[optPBE-vdW] NiAs-type aluminum arsenide [P6_3/mmc], Si_As center, 1 in 36 (remark: doubtful: it includes the strain energy of another functional's geometry): substitutional energy = 1.23 eV
[PBEsol] InGa2N2As [P3m1]: E_f = -0.11 eV atom⁻¹
[rVV10] In7GaSe8 [R3m], freestanding sheet, 1 layer: IP = 6.07 eV
[LDA] Sc2Ag2Al [Cmmm] (remark: doubtful: it includes the strain energy of another functional's geometry): E_f = -0.32 eV atom⁻¹
[HSE06] RbNaMgCdBi2 [Pmm2] (remark: doubtful: it includes the strain energy of another functional's geometry): ΔE_mix vs. P4mm RbNaMg2Bi2 and P4mm RbNaCd2Bi2 = -5.573 meV/atom
[HSE06] UPdGa [P31m], V_U⁰ center, 27-atom cell, from the pure elements (remark: doubtful: it includes the strain energy of another functional's geometry): formation energy E_f = 3.10 eV
[SevenNet-l3i5+D3(BJ) (machine-learned potential)] Mg3Nb6O11 [P-3m1], Zr_Nb center, 1 in 12: substitutional energy = -1.30 eV
[HSE06] NaMoTl2F6 [Fm-3m]: calculated largest energy gap near the Fermi level = 2.734 eV, calculated electronic gap between occupied and empty levels = 2.734 eV, largest local spin magnetic moment μ_spin = 1.988 μB
[SevenNet-l3i5 (machine-learned potential)] KGeF2Cl [P2_1/m]: E_f = -2.14 eV atom⁻¹
[r2SCANh] Ca2RuH6 [Fm-3m]: calculated bandgap = 3.66 eV
[PBEsol] Sc3InAl2N6 [P2/m], V_N⁰ center (next to 4 Al and 2 Sc), 24-atom cell, from the pure elements: formation energy E_f = 3.60 eV
[LDA] In2AlPAs2 [I-4m2], (100) surface, 4.2 Å film: IP = 5.37 eV
[revTPSS] YInSe2 [R-3m], Sn substituting for Y, 1 in 7 (remark: doubtful: it includes the strain energy of another functional's geometry): substitutional energy = 4.04 eV
[HSE06] MoVS3Se, freestanding sheet: mean density of states in a window of roughly ±0.4 eV centred on E_F = 0.316 states/eV per atom
[r2SCAN+rVV10] Y2SSeH2 [P-3m1]: calculated E_g^dir = 2.402 eV
[PBEsol+D3(BJ)] Zn2OSe [I-42d], (110) surface, 3.6 Å film: IP = 6.10 eV
[r2SCANh+SOC] Sc2TlInSe4 [P2/m]: calculated bandgap = 0.80 eV
[r2SCAN] La2Sn2O7 [Fd-3m], Nd substituting for La, 1 in 8: calculated electronic gap between occupied and empty levels = 2.208 eV
[vdW-DF3-opt2] Y3RhAl3Sn2 [P-62m], (10-10) face, 6.2 Å film (remark: doubtful: it includes the strain energy of another functional's geometry): E_surf = 1.24 J/m²
[r2SCAN] RbAcIn2Br6 [R3], Mg substituting for In (site 1 of 2), 1 in 6: average distance from the impurity site to the 6 nearest atoms = 2.731 Å, atomic volume change ΔΩ/Ω_0 = -4.307 %
[OFR2] Hf6Ir5Rh [P-1], Hf_i⁰ center, 24-atom cell, from the pure elements (remark: doubtful: it includes the strain energy of another functional's geometry): formation energy E_f = 4.84 eV
[HSE12s] BaGdO3 [R-3c], (10-10) face, 5.3 Å film: largest local spin magnetic moment μ_spin = 6.805 μB
[PBEsol+DMFT] Cr [Pm-3n], (111) surface, 5.5 Å film: maximum PM-phase persistent d-shell moment = 0.783 μB, largest unscreened (instantaneous) d-shell local moment = 2.301 μB, mass enhancement factor = 1.559
[HSE06] CsRb4F5 [C2/m], (100) face, 11.6 Å film: avg. NN distance r_NN = 2.685 Å, slab thickness between the outermost nuclei = 10.25 Å, minimum atomic pair distance r_min = 2.574 Å